First-principles data

Crystal	Space group	Functional	Highest spin magnetic moment among all atomic sites [μB]
GdInS2	R-3m, rhombohedral	GGA-PBEsol	6.772